Computed values

Cu3CoCd2Mg2 in P4/mmm, #123, superlattice with a 2 + 2 repeat | DFT-HSE06 | density of states within about 0.4 eV of the Fermi level 0.261 states/eV per atom | spin polarisation near the Fermi level -8.37 %
Cd4Mg2S4TeSe in Cm, #8 | DFT-r2SCAN | energy of formation -0.98 eV per atom